First-principles data

r²SCAN+rVV10 gives ordered W0.75Mo0.25Se0.5S1.5 (P3m1) a number of electrons in occupied 3p states per S atom of 4.3 and a DOS-weighted average of E − E_VBM over occupied S 3p states of -4.21 eV. r²SCAN+rVV10 gives C8H8CdN6S2 (P21/c) a number of electrons in occupied 1s states per H atom of 0.6, a DOS-weighted average of E − E_VBM over occupied H 1s states of -6.99 eV, a number of electrons in occupied 3p states per S atom of 4.4 and a DOS-weighted average of E − E_VBM over occupied S 3p states of -1.93 eV. r²SCAN gives In2AlCrS6 (C2/c) a number of electrons in occupied 3p states per S atom of 4.7 and a DOS-weighted average of E − E_VBM over occupied S 3p states of -2.71 eV. r²SCAN predicts that Sc2ZrZn3 (P-3m1) has a number of electrons in occupied 3d states per Sc atom of 2.1, a centroid of the occupied Sc 3d PDOS (E_F = 0) of -1.52 eV, a number of electrons in occupied 4d states per Zr atom of 3.6, a centroid of the occupied Zr 4d PDOS (E_F = 0) of -1.61 eV, a number of electrons in occupied 3d states per Zn atom of 9.9 and a centroid of the occupied Zn 3d PDOS (E_F = 0) of -7.20 eV. r²SCAN gives La4RuAg3 (P4/mmm) a number of electrons in occupied 5d states per La atom of 2.3, a centroid of the occupied La 5d PDOS (E_F = 0) of -1.82 eV, a number of electrons in occupied 4f states per La atom of 0.2, a centroid of the occupied La 4f PDOS (E_F = 0) of -1.49 eV, a number of electrons in occupied 4d states per Ru atom of 7.4 and a centroid of the occupied Ru 4d PDOS (E_F = 0) of -1.72 eV. r²SCAN+rVV10 gives C3H8N4O2S (P21/c) a number of electrons in occupied 2p states per C atom of 1.8, a DOS-weighted average of E − E_VBM over occupied C 2p states of -6.25 eV, a number of electrons in occupied 1s states per H atom of 0.5, a DOS-weighted average of E − E_VBM over occupied H 1s states of -7.74 eV, a number of electrons in occupied 2p states per O atom of 4.7 and a DOS-weighted average of E − E_VBM over occupied O 2p states of -3.19 eV. r²SCAN+rVV10 predicts that K2BaPbBi2 (Pmc21) has a number of electrons in occupied 6p states per Pb atom of 2.5, a number of electrons in occupied 6s states per Bi atom of 1.8, a DOS-weighted average of E − E_VBM over occupied Bi 6s states of -10.31 eV, a number of electrons in occupied 6p states per Bi atom of 4.2 and a DOS-weighted average of E − E_VBM over occupied Bi 6p states of -1.58 eV. r²SCAN predicts that Zr3Nb2Ir3 (P63/mcm) has a number of electrons in occupied 4d states per Zr atom of 3.0, a centroid of the occupied Zr 4d PDOS (E_F = 0) of -2.24 eV, a number of electrons in occupied 4d states per Nb atom of 4.2, a centroid of the occupied Nb 4d PDOS (E_F = 0) of -2.71 eV, a number of electrons in occupied 5d states per Ir atom of 7.9 and a centroid of the occupied Ir 5d PDOS (E_F = 0) of -3.38 eV. r²SCAN predicts that CaY2S4 (Pnma) has a number of electrons in occupied 4d states per Y atom of 1.7, a number of electrons in occupied 3p states per S atom of 4.9 and a DOS-weighted average of E − E_VBM over occupied S 3p states of -1.87 eV. r²SCAN+rVV10 predicts that Y5As4Te (Immm) has a number of electrons in occupied 4d states per Y atom of 2.0, a number of electrons in occupied 4s states per As atom of 1.5, a centroid of the occupied As 4s PDOS (E_F = 0) of -11.01 eV, a number of electrons in occupied 4p states per As atom of 4.0, a centroid of the occupied As 4p PDOS (E_F = 0) of -2.93 eV and a number of electrons in occupied 5s states per Te atom of 1.6. r²SCAN gives CaTiIr2Si (I-4m2) a number of electrons in occupied 3d states per Ti atom of 2.8, a centroid of the occupied Ti 3d PDOS (E_F = 0) of -2.74 eV, a number of electrons in occupied 5d states per Ir atom of 8.2, a centroid of the occupied Ir 5d PDOS (E_F = 0) of -3.29 eV, a number of electrons in occupied 3p states per Si atom of 2.9 and a centroid of the occupied Si 3p PDOS (E_F = 0) of -4.32 eV. r²SCAN+rVV10 gives Rb3Sc3US8 (R-3m) a number of electrons in occupied 3p states per S atom of 4.8 and a DOS-weighted average of E − E_VBM over occupied S 3p states of -2.90 eV. r²SCAN+U+rVV10 gives C4H12N2O10P2V2 (P21/c) a number of electrons in occupied 2p states per N atom of 3.4, a DOS-weighted average of E − E_VBM over occupied N 2p states of -8.35 eV, a number of electrons in occupied 1s states per H atom of 0.6, a DOS-weighted average of E − E_VBM over occupied H 1s states of -6.99 eV, a number of electrons in occupied 3d states per V atom of 3.0 and a DOS-weighted average of E − E_VBM over occupied V 3d states of -3.51 eV. r²SCAN+rVV10 predicts that FrGaSeS (P-1) has a number of electrons in occupied 4s states per Ga atom of 1.0, a DOS-weighted average of E − E_VBM over occupied Ga 4s states of -6.74 eV, a number of electrons in occupied 4p states per Ga atom of 1.7, a number of electrons in occupied 4p states per Se atom of 4.7, a DOS-weighted average of E − E_VBM over occupied Se 4p states of -1.37 eV and a number of electrons in occupied 3p states per S atom of 4.8. r²SCAN+rVV10 gives Al2SnOBr6 (P21/c) a number of electrons in occupied 3p states per Al atom of 0.9, a DOS-weighted average of E − E_VBM over occupied Al 3p states of -3.11 eV, a number of electrons in occupied 5s states per Sn atom of 1.9, a DOS-weighted average of E − E_VBM over occupied Sn 5s states of -4.41 eV, a number of electrons in occupied 5p states per Sn atom of 1.2 and a DOS-weighted average of E − E_VBM over occupied Sn 5p states of -2.25 eV. r²SCAN gives Mg3NiAl3Ge2 (P-62m) a number of electrons in occupied 4p states per Ge atom of 3.7 and a centroid of the occupied Ge 4p PDOS (E_F = 0) of -2.99 eV. r²SCAN gives W2Ru5AlB2 (P4/mbm) a number of electrons in occupied 2p states per B atom of 2.4 and a centroid of the occupied B 2p PDOS (E_F = 0) of -5.03 eV. r²SCAN+rVV10 gives C14H14ClN3O (P-1) a number of electrons in occupied 2p states per C atom of 2.7, a DOS-weighted average of E − E_VBM over occupied C 2p states of -5.23 eV, a number of electrons in occupied 1s states per H atom of 0.6, a DOS-weighted average of E − E_VBM over occupied H 1s states of -5.60 eV, a number of electrons in occupied 2p states per O atom of 4.7 and a DOS-weighted average of E − E_VBM over occupied O 2p states of -3.39 eV. r²SCAN gives K4PbF6 (R-3c) a number of electrons in occupied 3p states per K atom of 6.0, a DOS-weighted average of E − E_VBM over occupied K 3p states of -11.82 eV, a number of electrons in occupied 6s states per Pb atom of 1.8, a DOS-weighted average of E − E_VBM over occupied Pb 6s states of -4.87 eV, a number of electrons in occupied 6p states per Pb atom of 0.8 and a DOS-weighted average of E − E_VBM over occupied Pb 6p states of -3.32 eV. r²SCAN predicts that LaRhGa (Pnma) has a number of electrons in occupied 5d states per La atom of 2.2, a centroid of the occupied La 5d PDOS (E_F = 0) of -2.36 eV, a number of electrons in occupied 4f states per La atom of 0.2, a centroid of the occupied La 4f PDOS (E_F = 0) of -1.77 eV, a number of electrons in occupied 4d states per Rh atom of 8.3 and a centroid of the occupied Rh 4d PDOS (E_F = 0) of -2.46 eV. r²SCAN predicts that CaHfGeO5 (C2/c) has a number of electrons in occupied 5d states per Hf atom of 1.7, a DOS-weighted average of E − E_VBM over occupied Hf 5d states of -2.89 eV, a number of electrons in occupied 4s states per Ge atom of 0.5, a DOS-weighted average of E − E_VBM over occupied Ge 4s states of -6.79 eV, a number of electrons in occupied 4p states per Ge atom of 1.0 and a DOS-weighted average of E − E_VBM over occupied Ge 4p states of -3.96 eV. r²SCAN predicts that Sc2SbSe (Pmmn) has a number of electrons in occupied 3d states per Sc atom of 1.8, a centroid of the occupied Sc 3d PDOS (E_F = 0) of -2.65 eV, a number of electrons in occupied 5s states per Sb atom of 1.6, a centroid of the occupied Sb 5s PDOS (E_F = 0) of -9.73 eV, a number of electrons in occupied 5p states per Sb atom of 4.0 and a centroid of the occupied Sb 5p PDOS (E_F = 0) of -2.77 eV. r²SCAN gives Ni2Cu3Au2 (C2/m) a number of electrons in occupied 3d states per Ni atom of 8.9, a centroid of the occupied Ni 3d PDOS (E_F = 0) of -1.49 eV, a number of electrons in occupied 3d states per Cu atom of 9.8, a centroid of the occupied Cu 3d PDOS (E_F = 0) of -2.67 eV, a number of electrons in occupied 5d states per Au atom of 9.7 and a centroid of the occupied Au 5d PDOS (E_F = 0) of -5.12 eV. r²SCAN gives Cr3P (I-4) a number of electrons in occupied 3d states per Cr atom of 5.1, a centroid of the occupied Cr 3d PDOS (E_F = 0) of -2.25 eV, a number of electrons in occupied 3p states per P atom of 3.8 and a centroid of the occupied P 3p PDOS (E_F = 0) of -5.20 eV.